DFT results

* Hf2N in P-3m1: r2SCAN bulk modulus 189 GPa
* Ca4ZrTiNb2O12 in P-1: r2SCAN bulk modulus 171 GPa
* TlLa2Mo2O8(AsO4) in C2/c: r2SCAN bulk modulus 79 GPa
* TaPdPt2 in I4/mmm: r2SCAN bulk modulus 271 GPa
* Li5Sc2Ti6C3 in R-3m: PBEsol bulk modulus 50 GPa
* Sc4As3Te in Cmmm: r2SCAN+rVV10 bulk modulus 88 GPa
* SiC4 in Pn-3m: r2SCAN bulk modulus 108 GPa
* Fe2F9 in R32: r2SCAN+U bulk modulus 30 GPa
* Rb2TiTe5 in I4/mcm: r2SCAN+rVV10 bulk modulus 20 GPa
* WSi2N4 in R3m: r2SCAN bulk modulus 106 GPa
* AgCuZnSiTe4 in I-4: r2SCAN+rVV10 bulk modulus 55 GPa
* YBi7Au8O24 in Pm: r2SCAN bulk modulus 93 GPa
* TiW2C3 in P-3m1: r2SCAN bulk modulus 339 GPa
* V3NiB5 in Cmcm: r2SCAN bulk modulus 284 GPa
* KIn5Te6 in P-3m1: r2SCAN+rVV10 bulk modulus 42 GPa
* SiC3 in F-43m: r2SCAN bulk modulus 145 GPa
* Cu2Au2SiSe4 in I222: r2SCAN+D4 bulk modulus 31 GPa
* CdAlSiAs3 in P21: r2SCAN bulk modulus 70 GPa
* LiTaO3 in R-3c: r2SCAN+rVV10 bulk modulus 170 GPa [expt.: LiTaO3 (trigonal, R3c): bulk modulus = 126.36 GPa (298 K, adiabatic, Hill average of single-crystal elastic constants)]
* YCu4Si3 in P4/mmm: r2SCAN bulk modulus 127 GPa
* ZrSnO4 in Pmn21: r2SCAN bulk modulus 209 GPa
* L12 Cu3Ag in Pm-3m: r2SCAN bulk modulus 143 GPa
* LiZnTiWO6 in R3: r2SCAN+rVV10 bulk modulus 191 GPa
* TbPd2PtB in P4mm: r2SCAN bulk modulus 167 GPa